Compound, Space group, System, experiment, Functional, Remark, Calculated band-gap energy [eV]
rhombohedral Sn7Si2C, "R3m, #160", -, -, hybrid DFT (HSE06), -, 0.0
trigonal tantalum tungsten titanium carbide Ta3WTi2C6, "P-3m1, #164", -1% uniaxial strain along [11-20], -, hybrid DFT (HSE06), -, 0.0
ScAuTe2, R-3m, -, -, HISS, doubtful, 0.5
monoclinic titanium nickel platinum arsenide Ti3Ni3PtAs4, "Cm, #8", -, -, DFT (r2SCAN), -, 0.7
1T-PtSe2, P-3m1, -0.5% uniaxial strain along [11-20], "PtSe2 (1T, P-3m1): band gap 0.62 eV (film, bilayer, scanning tunneling spectroscopy)", HSE06+D3(BJ), -, 0.0
rhombohedral indium scandium aluminum nitride InSc2Al4N7, "R3m, #160", on the lattice of InGa2Al4N7, -, hybrid DFT (HSE06), -, 3.0
tetragonal intermetallic Fe3Al4, "I4/mmm, #139", -, -, PBEsol+DMFT, -, 0.0
rhombohedral InSbTe2, "R3m, #160", -, -, HLE17, -, 0.2
Sn2Ta2O7, C2/m, "+3% biaxial strain in the (001) plane, other dimensions held", -, DFT (r2SCAN), -, 2.4
Co5Al4Si, P4/mmm, -, -, hybrid DFT (HSE06), -, 0.0
MgCu2-type ScAl2, -, -, "band gap 0 eV (C15 (Cu2Mg type), a metal, no gap)", hybrid DFT (HSE06), -, 0.0
trigonal magnesium rhodium fluoride MgRhF6, "P-3, #147", -, -, DFT-PBEsol, -, 0.0